DFT results

ligand redistribution BF$_3$(g) + BCl$_3$(g) → BClF$_2$(g) + BCl$_2$F(g) | PBE0-D3(BJ)//ωB97X-D3(BJ) (remark: not checked against measurements) | transition-state enthalpy at 298 K (relative to the separated reactants, singlet path, step 1 of 2): 56.8 kJ/mol
gas-phase oxidative addition of SiH4 to RhCl3 to form RhH(SiH3)Cl3 | r²SCAN-D4//ωB97X-D3(BJ) (remark: the same calculation in ωB97M-V missed its lab check on activation energies; a ground state's spin is unsure) | transition-state enthalpy at 298 K (relative to the separated reactants, singlet path, step 2 of 2): -69.9 kJ/mol